DFT results

gaseous SeH, name: selenium monohydride
functional: ωB97M-V//ωB97X-D3(BJ)
change in the cation's energy on relaxing from the neutral's geometry: 0.00 eV
change in the anion's energy on relaxing from the neutral's geometry: 0.00 eV

step with initial state cyclo[C(C(CH2)2)CHCHC(CH3)CHCH]* and final state cyclo[C(C(CH2)2)CCHC(CH3)CHCH]* + H* on Ru (10-15)
functional: r2SCAN+rVV10//rev-vdW-DF2
remark: the same calculation in rev-vdW-DF2 missed its lab check
activation barrier from the adsorbed reactant: 0.55 eV